Simulation summary

InGa5As5Sb [Pm, no. 6], neutral Cu in an interstitial position, 24-atom cell, μi = μi(pure element) / DFT (r2SCAN) (remark: doubtful) / E_f: 1.86 eV
Ti4N2PSb [P-6m2], neutral Sb vacancy, 32-atom cell, from the pure elements / DFT (r2SCAN) / E_f: 0.93 eV
CePdSb2 [P4/nmm, no. 129], neutral vacancy on the Pd sublattice, 32-atom cell, μi = μi(pure element) / DFT (r2SCAN) / E_f: 0.85 eV
SrRuAlO6 [P312], neutral O vacancy, 27-atom cell, from the pure elements / DFT (r2SCAN) / E_f: 0.26 eV
Zr3TiN4 [I4/mmm], neutral N vacancy (next to 1 Ti and 5 Zr), 32-atom cell, from the pure elements / r2SCAN+rVV10 / E_f: 3.71 eV
Mg7Sc [I4/mmm, no. 139], neutral Mg-on-Sc antisite defect, 72-atom cell, Mg-rich growth conditions / DFT (r2SCAN) / E_f: 0.37 eV
CdHg3S2Te2 [R3m, no. 160], neutral vacancy on the Cd sublattice, 32-atom cell, μi = μi(pure element) / optB88-vdW (remark: doubtful: it includes the strain energy of another functional's geometry) / E_f: 1.00 eV
V6IrAu [Pm-3], neutral Au-on-V antisite, 32-atom cell, from the pure elements / hybrid DFT (HSE06) (remark: doubtful: it includes the strain energy of another functional's geometry) / E_f: 1.13 eV
CaScPt2Ga2 [P-3m1, no. 164], neutral Sc-on-Pt antisite defect, 36-atom cell, μi = μi(pure element) / PET-OMAD-S (machine-learned potential) / E_f: 2.23 eV
SnGeSSe3 [P3m1, no. 156], neutral vacancy on the Se sublattice (site 1 of 6), 36-atom cell, μi = μi(pure element) / SevenNet-l3i5+D3(BJ) (machine-learned potential) / E_f: 1.11 eV
H3OBr, neutral Br vacancy in a sheet, 35-atom cell, from the pure elements / hybrid DFT (HSE06) / E_f: 4.10 eV
Sc4AuZnGa2 [R-3m, no. 166], neutral Sc-on-Au antisite defect, 32-atom cell, μi = μi(pure element) / r2SCAN+D3(BJ)+SOC / E_f: 2.19 eV
La5Pt2Sn [Fmmm, no. 69], neutral La-on-Pt antisite defect (site 1 of 2), 32-atom cell, μi = μi(pure element) / r2SCAN+SOC (remark: doubtful: it includes the strain energy of another functional's geometry) / E_f: 3.57 eV
copper trifluoride (CuF3) [Im-3, no. 204], neutral vacancy on the F sublattice, 32-atom cell, F-rich growth conditions / DFT (PBEsol) / E_f: 1.34 eV
Sn2Sb2Se5 [P-3m1, no. 164], neutral vacancy on the Sb sublattice, 36-atom cell, μi = μi(pure element) / r2SCAN+rVV10 / E_f: 0.99 eV
Zr2Br3Cl3 [P-62m], neutral Zr vacancy, 24-atom cell, from the pure elements / r2SCAN+D3(BJ)+SOC / E_f: 1.66 eV
Ca2GeS4 [P2_1, no. 4], neutral vacancy on the S sublattice (site 1 of 4), 28-atom cell, μi = μi(pure element) / DFT (r2SCAN) / E_f: 2.07 eV
ScPd4CuGa2 [P4/mmm, no. 123], neutral Pd-on-Sc antisite defect, 32-atom cell, μi = μi(pure element) / DFT (PBEsol) / E_f: 1.34 eV
Ti2FeIr2CuAl2 [P-4m2], neutral Ti vacancy, 32-atom cell, from the pure elements / PET-OMat-S (machine-learned potential) / E_f: 2.69 eV
NaCaLuH6 [P-6], neutral He interstitial, 27-atom cell, from the pure elements / DFT (PBEsol) / E_f: 0.80 eV
Mg4Rh2AuCu [R-3m, no. 166], neutral vacancy on the Cu sublattice, 32-atom cell, μi = μi(pure element) / WC (remark: doubtful: it includes the strain energy of another functional's geometry) / E_f: 0.54 eV
Mg3GeSi4N8 [C2], neutral Mg-on-Si antisite (site 2 of 3), 32-atom cell, from the pure elements / DFT (PBEsol) / E_f: 0.57 eV
manganese ditelluride (MnTe2) [Cmcm, no. 63], neutral native Te interstitial, 24-atom cell, Mn-rich growth conditions / rVV10 / E_f: 2.74 eV
Nb2FeB2 [P4/mbm, no. 127], neutral Fe-on-Nb antisite defect, 30-atom cell, μi = μi(pure element) / DFT (PBEsol) / E_f: 1.71 eV